Calculated properties

Compound  Space group  Case  Theory  Remark  Result
IrAlO4  I41md  uniaxial [110] strain of -2%  PBEsol  -  density of states within about 0.4 eV of the Fermi level 0.332 states/eV per atom; energy relative to the unstrained cell 1.945 meV/atom; uniaxial stress, positive in tension -2.999 GPa
Sc4Ir2Zn  R-3m  -  PBEsol  -  volume 19 Å³/atom
Ti2TaRu3  Cmmm  -  PBEsol  -  volume 15 Å³/atom
CaNa2Se2  P-3m1  -  HSE06  -  computed smallest direct gap 3.345 eV; hole mass (harmonic mean over directions) 1.105 m_e
Gd3AsO7  C2221  -  r2SCAN  -  magnetic moment 1.9 μB/atom
Ir2Mo2Si3Ge  P4mm  -  BEEF-vdW  -  computed band gap 0.0 eV
FeRh2S4  P-1  -  HISS  doubtful: the cell isn't fully relaxed  volume 17 Å³/atom
arsenic triselenide  -  ultrathin sheet, ε_biax = -1.2% in plane  MACE-MPA-0 (machine-learned potential)  -  lowest optical phonon at the zone centre (negative if imaginary) 36.90 cm⁻¹